Task: estimate the HSE06 result for a Ca–N defect pair (Ca_Zr–N_O) in m-ZrO2 (charge +2, spin 1/2, on the O site with 3 Zr at a mean 2.09 Å, about C1 symmetry, nucleus: Zr with 7 O at 2.03 to 2.27 Å and 1 N at 2.58 Å, 2.58 Å from the atom with the most spin) (remark: the isotropic part is numerically unsure by about 3 MHz; the isotropic part lacks core polarization).
Answer: ⁹¹Zr isotropic hyperfine coupling constant -11.2 MHz